According to HISS, the O-site F dopant in a-InGaZnO4 (270 K/ps quench) (at the oxygen position bound to zinc at 1.89, 1.95 and 2.10 Å and to indium at 2.17 Å before defect formation) (remark: a learned potential made the glass; not checked against measurements; one site in one model) has a reaction energy of filling the O vacancy (negative if favourable) (from ½F2, charge 0 when empty and +1 when filled, Fermi level at the conduction band minimum) of -3.85 eV and a reaction energy of filling the O vacancy (negative if favourable) (from ½F2, charge +2 when empty and +1 when filled, Fermi level at the conduction band minimum) of -4.94 eV.